Calculated properties

YIn2PuSe4 in P2/m by r2SCAN+rVV10 -> electron effective mass for density of states calculations 19 mₑ, effective density of states in the conduction band at room temperature 2.1e+21 cm⁻³, separation between the lowest conduction band and the next one of the same spin 0.00 eV, hole mass 0.43 mₑ, hole DOS effective mass 0.46 mₑ, valence band effective density of states N_v at room temperature 7.9e+18 cm⁻³
ReTl2Br6 in Fm-3m by r2SCAN+rVV10 -> electron effective mass for density of states calculations 1.4 mₑ, effective density of states in the conduction band at room temperature 3.9e+19 cm⁻³, separation between the lowest conduction band and the next one of the same spin 0.16 eV, hole mass 2.2 mₑ, hole DOS effective mass 3.3 mₑ, valence band effective density of states N_v at room temperature 1.5e+20 cm⁻³
ZnSrNa2Sb2 in Pmc21 by r2SCAN+rVV10 -> electron effective mass for density of states calculations 0.11 mₑ, effective density of states in the conduction band at room temperature 9e+17 cm⁻³, energy separation to the next conduction band 0.59 eV, hole mass 0.42 mₑ, hole DOS effective mass 0.92 mₑ, valence band effective density of states N_v at room temperature 2.2e+19 cm⁻³
TiLi5Cl8 in Cmmm by r2SCAN+U -> electron effective mass for density of states calculations 14 mₑ, effective density of states in the conduction band at room temperature 1.3e+21 cm⁻³, separation between the lowest conduction band and the next one of the same spin 0.00 eV, hole DOS effective mass 19 mₑ, valence band effective density of states N_v at room temperature 2.1e+21 cm⁻³, valence-band separation E_v1 − E_v2 within the VBM spin channel 1.57 eV
AgSc5Te8 in F-43m by r2SCAN+rVV10 -> electron effective mass for density of states calculations 0.66 mₑ, effective density of states in the conduction band at room temperature 1.4e+19 cm⁻³, energy separation to the next conduction band 0.06 eV, hole mass 0.97 mₑ, hole DOS effective mass 2.3 mₑ, valence band effective density of states N_v at room temperature 8.6e+19 cm⁻³
Ti2CeO5 in P-1 by r2SCAN+U -> electron effective mass for density of states calculations 5.0 mₑ, effective density of states in the conduction band at room temperature 2.8e+20 cm⁻³, separation between the lowest conduction band and the next one of the same spin 0.26 eV, hole mass 17 mₑ, hole DOS effective mass 13 mₑ, valence band effective density of states N_v at room temperature 1.1e+21 cm⁻³
VMgF6 in C2/m by r2SCAN+U -> electron effective mass for density of states calculations 15 mₑ, effective density of states in the conduction band at room temperature 1.5e+21 cm⁻³, separation between the lowest conduction band and the next one of the same spin 0.00 eV, energy offset to the CBM of the other spin channel 0.74 eV, hole mass 25 mₑ, hole DOS effective mass 18 mₑ
Hg2C2S3I4 in P21/c by r2SCAN+rVV10 -> electron effective mass for density of states calculations 2.5 mₑ, effective density of states in the conduction band at room temperature 1e+20 cm⁻³, energy separation to the next conduction band 0.00 eV, hole mass 7.8 mₑ, hole DOS effective mass 6.6 mₑ, valence band effective density of states N_v at room temperature 4.3e+20 cm⁻³
VLa4OSe6 in P63mc by r2SCAN -> electron effective mass for density of states calculations 5.7 mₑ, effective density of states in the conduction band at room temperature 3.4e+20 cm⁻³, separation between the lowest conduction band and the next one of the same spin 0.00 eV, hole mass 3.2 mₑ, hole DOS effective mass 5.3 mₑ, valence band effective density of states N_v at room temperature 3e+20 cm⁻³
NpFeZn2O6 in P-1 by r2SCAN+U -> electron effective mass for density of states calculations 2.4 mₑ, effective density of states in the conduction band at room temperature 9.5e+19 cm⁻³, separation between the lowest conduction band and the next one of the same spin 0.21 eV, energy offset to the CBM of the other spin channel 0.26 eV, hole mass 6.6 mₑ, hole DOS effective mass 3.7 mₑ
orthorhombic perovskite PuSrO3 by r2SCAN -> electron effective mass for density of states calculations 4.5 mₑ, effective density of states in the conduction band at room temperature 2.4e+20 cm⁻³, separation between the lowest conduction band and the next one of the same spin 0.00 eV, energy offset to the CBM of the other spin channel 1.18 eV, hole mass 3.0 mₑ, hole DOS effective mass 2.3 mₑ
Zn2Cu10Sb4S13 in I-42m by r2SCAN -> electron effective mass for density of states calculations 1.1 mₑ, effective density of states in the conduction band at room temperature 2.8e+19 cm⁻³, energy separation to the next conduction band 0.68 eV, hole mass 2.1 mₑ, hole DOS effective mass 4.4 mₑ, valence band effective density of states N_v at room temperature 2.3e+20 cm⁻³
W3FeLi4O12 in P2 by r2SCAN+U -> electron effective mass for density of states calculations 1.8 mₑ, effective density of states in the conduction band at room temperature 5.9e+19 cm⁻³, separation between the lowest conduction band and the next one of the same spin 0.16 eV, energy offset to the CBM of the other spin channel 0.06 eV, hole mass 21 mₑ, hole DOS effective mass 8.5 mₑ
CsNbB2O6 in Pmn21 by r2SCAN -> electron effective mass for density of states calculations 1.1 mₑ, effective density of states in the conduction band at room temperature 2.9e+19 cm⁻³, energy separation to the next conduction band 0.22 eV, hole mass 2.4 mₑ, hole DOS effective mass 4.5 mₑ, valence band effective density of states N_v at room temperature 2.4e+20 cm⁻³
CaSiP2 in P41212 by r2SCAN -> electron effective mass for density of states calculations 0.40 mₑ, effective density of states in the conduction band at room temperature 6.3e+18 cm⁻³, energy separation to the next conduction band 0.00 eV, hole mass 1.5 mₑ, hole DOS effective mass 1.9 mₑ, valence band effective density of states N_v at room temperature 6.3e+19 cm⁻³
Zn2Fe3CrO8 in R-3m by r2SCAN+U -> electron effective mass for density of states calculations 4.3 mₑ, effective density of states in the conduction band at room temperature 2.3e+20 cm⁻³, separation between the lowest conduction band and the next one of the same spin 0.00 eV, energy offset to the CBM of the other spin channel 1.61 eV, hole mass 3.0 mₑ, hole DOS effective mass 4.2 mₑ
C10H16Cl4CuN2 in P1 by r2SCAN+rVV10 -> electron effective mass for density of states calculations 12 mₑ, effective density of states in the conduction band at room temperature 1.1e+21 cm⁻³, separation between the lowest conduction band and the next one of the same spin 0.05 eV, energy offset to the CBM of the other spin channel 1.61 eV, hole DOS effective mass 16 mₑ, valence band effective density of states N_v at room temperature 1.7e+21 cm⁻³
C24H16Cl2CuN2O4 in P-1 by r2SCAN+rVV10 -> electron effective mass for density of states calculations 2.3 mₑ, effective density of states in the conduction band at room temperature 8.6e+19 cm⁻³, separation between the lowest conduction band and the next one of the same spin 0.03 eV, energy offset to the CBM of the other spin channel 0.03 eV, hole mass 48 mₑ, hole DOS effective mass 11 mₑ
NaGaPH in P3m1 by r2SCAN -> electron effective mass for density of states calculations 1.2 mₑ, effective density of states in the conduction band at room temperature 3.4e+19 cm⁻³, energy separation to the next conduction band 0.92 eV, hole mass 0.54 mₑ, hole DOS effective mass 2.2 mₑ, valence band effective density of states N_v at room temperature 8.1e+19 cm⁻³
PbTlKSe2 in C2/m by r2SCAN+rVV10 -> electron effective mass for density of states calculations 0.89 mₑ, effective density of states in the conduction band at room temperature 2.1e+19 cm⁻³, energy separation to the next conduction band 0.34 eV, hole mass 0.93 mₑ, hole DOS effective mass 2.3 mₑ, valence band effective density of states N_v at room temperature 8.8e+19 cm⁻³
CoAcNaO4 in P21/m by r2SCAN+U -> electron effective mass for density of states calculations 15 mₑ, effective density of states in the conduction band at room temperature 1.4e+21 cm⁻³, separation between the lowest conduction band and the next one of the same spin 0.00 eV, hole mass 24 mₑ, hole DOS effective mass 17 mₑ, valence band effective density of states N_v at room temperature 1.7e+21 cm⁻³
HfCu2Rb2Te4 in C222 by r2SCAN+rVV10 -> electron effective mass for density of states calculations 0.58 mₑ, effective density of states in the conduction band at room temperature 1.1e+19 cm⁻³, energy separation to the next conduction band 0.41 eV, hole mass 0.84 mₑ, hole DOS effective mass 0.89 mₑ, valence band effective density of states N_v at room temperature 2.1e+19 cm⁻³
Nd2LaNa3Se6 in C2/m by r2SCAN+rVV10 -> electron effective mass for density of states calculations 1.3 mₑ, effective density of states in the conduction band at room temperature 3.6e+19 cm⁻³, energy separation to the next conduction band 0.38 eV, hole mass 1.2 mₑ, hole DOS effective mass 3.4 mₑ, valence band effective density of states N_v at room temperature 1.5e+20 cm⁻³
Pr2Br5 in P21/m by r2SCAN+rVV10 -> electron effective mass for density of states calculations 2.4 mₑ, effective density of states in the conduction band at room temperature 9.4e+19 cm⁻³, separation between the lowest conduction band and the next one of the same spin 0.01 eV, hole mass 11 mₑ, hole DOS effective mass 9.1 mₑ, valence band effective density of states N_v at room temperature 6.9e+20 cm⁻³
Al2CoBr8 in C2/m by r2SCAN+U+rVV10 -> electron effective mass for density of states calculations 21 mₑ, effective density of states in the conduction band at room temperature 2.4e+21 cm⁻³, separation between the lowest conduction band and the next one of the same spin 0.30 eV, hole mass 5.9 mₑ, hole DOS effective mass 8.3 mₑ, valence band effective density of states N_v at room temperature 6e+20 cm⁻³
PbC2O4 in P-1 by r2SCAN+rVV10 -> electron effective mass for density of states calculations 3.2 mₑ, effective density of states in the conduction band at room temperature 1.4e+20 cm⁻³, energy separation to the next conduction band 0.11 eV, hole mass 1.7 mₑ, hole DOS effective mass 3.6 mₑ, valence band effective density of states N_v at room temperature 1.7e+20 cm⁻³
PbHfO3 in Pbam by r2SCAN -> electron effective mass for density of states calculations 0.38 mₑ, effective density of states in the conduction band at room temperature 6e+18 cm⁻³, energy separation to the next conduction band 0.94 eV, hole mass 0.85 mₑ, hole DOS effective mass 1.3 mₑ, valence band effective density of states N_v at room temperature 3.8e+19 cm⁻³
Ba3As2O6 in P-1 by r2SCAN -> electron effective mass for density of states calculations 3.8 mₑ, effective density of states in the conduction band at room temperature 1.9e+20 cm⁻³, energy separation to the next conduction band 0.08 eV, hole mass 12 mₑ, hole DOS effective mass 7.1 mₑ, valence band effective density of states N_v at room temperature 4.8e+20 cm⁻³
BaI2 in P-62m by r2SCAN+rVV10 -> electron effective mass for density of states calculations 0.54 mₑ, effective density of states in the conduction band at room temperature 9.9e+18 cm⁻³, energy separation to the next conduction band 0.75 eV, hole mass 1.7 mₑ, hole DOS effective mass 9.2 mₑ, valence band effective density of states N_v at room temperature 7e+20 cm⁻³
InPF6 in R-3m by r2SCAN -> electron effective mass for density of states calculations 0.91 mₑ, effective density of states in the conduction band at room temperature 2.2e+19 cm⁻³, energy separation to the next conduction band 1.74 eV, hole mass 2.4 mₑ, hole DOS effective mass 6.3 mₑ, valence band effective density of states N_v at room temperature 4e+20 cm⁻³
FeAgP2O7 in P21/c by r2SCAN+U -> electron effective mass for density of states calculations 31 mₑ, effective density of states in the conduction band at room temperature 4.2e+21 cm⁻³, separation between the lowest conduction band and the next one of the same spin 0.00 eV, hole mass 20 mₑ, hole DOS effective mass 13 mₑ, valence band effective density of states N_v at room temperature 1.2e+21 cm⁻³
Sc2O2Te in I4/mmm by r2SCAN -> electron effective mass for density of states calculations 3.1 mₑ, effective density of states in the conduction band at room temperature 1.4e+20 cm⁻³, energy separation to the next conduction band 0.90 eV, hole mass 0.40 mₑ, hole DOS effective mass 2.6 mₑ, valence band effective density of states N_v at room temperature 1.1e+20 cm⁻³